{"formula": "AgCdF₃", "sg": "Pm3̄m", "xc": "PBEsol", "formation energy from the elements [eV/atom]": -1.4}
{"formula": "SrOsF₆", "sg": "R3̄", "xc": "HISS", "total magnetic moment per atom [μ_B/atom]": 0.2}
{"formula": "Mn₂Pd₃Au₃", "sg": "Pmmm", "xc": "SOGGA11", "DOS within ~0.2 eV of E_F [states/eV per atom]": 0.225, "spin polarization ratio near the Fermi energy [%]": 58.25, "maximum local spin moment [μ_B]": 4.074}
{"formula": "Ba₂CoLiN", "sg": "P4/mmm", "xc": "LDA", "DOS within ~0.2 eV of E_F [states/eV per atom]": 0.550}